First-principles data

When an O dopant on a N site (O_{N}) (site 2 of 4) in ordered Ba0.5Ca1.5ZnN2 (Amm2) (substitution level 1/12) is calculated with PW91 (remark: doubtful: it includes the strain energy of another functional's geometry), the ΔE_sub is -2.5 eV.
When an O dopant on a N site (O_{N}) (next to 3 Al and 3 Sc) in ScInAlN3 (P3m1) (substitution level 1/12) is calculated with SevenNet-0 (machine-learned potential), the ΔE_sub is -2.5 eV.
When As substituting for P in AlGaP2 (P-4m2) (1 in 16) is calculated with GGA-PBEsol, the ΔE_sub is 0.3 eV.
When an Al dopant on a Ge site (Al_{Ge}) (site 2 of 5) in WGeSi (Cm) (substitution level 1/15) is calculated with r²SCAN, the ΔE_sub is -0.9 eV.
We ran GGA-PBEsol on Li on a lattice site (Li_{Cu}) in Cu (Fm-3m) (substitution level 1/27) (remark: doubtful: it includes the strain energy of another functional's geometry) and found that its ΔE_sub is -0.1 eV.
We ran MACE-MPA-0 (machine-learned potential) on a Hf dopant on an In site (Hf_{In}) in InGaO3 (R3c) (substitution level 1/8) and found that its ΔE_sub is -5.1 eV.
When a vanadium dopant on a Sn site in SnGe2O6 (C2/c) (substitution level 1/4) is calculated with RPBE (remark: doubtful: it includes the strain energy of another functional's geometry), the ΔE_sub is -2.7 eV.
We ran r²SCAN on a Mg dopant on a Li site (Mg_{Li}) (site 2 of 3) in ordered Li3OCl0.5Br0.5 (P4/mmm) (substitution level 1/18) and found that its ΔE_sub is 2.5 eV.
When a Pt dopant on an Au site (Pt_{Au}) in Mo6IrAu (Pm-3) (substitution level 1/4) is calculated with SevenNet-l3i5 (machine-learned potential), the ΔE_sub is -1.1 eV.
When Y substituting for Ba (site 2 of 2) in Ba3Hf2SnO9 (P4/mmm) (1 in 6) is calculated with PW91 (remark: doubtful: it includes the strain energy of another functional's geometry), the ΔE_sub is 0.5 eV.
We ran GGA-PBEsol on a Si dopant on a N site (Si_{N}) in Al6C3N2 (R-3m) (substitution level 1/6) (remark: doubtful: it includes the strain energy of another functional's geometry) and found that its ΔE_sub is 5.3 eV.
We ran SCAN on a Br dopant on a S site (Br_{S}) (next to 5 Pb and 1 Sn) in Pb5SnS3Se3 (P1) (substitution level 1/6) (remark: doubtful: it includes the strain energy of another functional's geometry) and found that its ΔE_sub is 0.2 eV.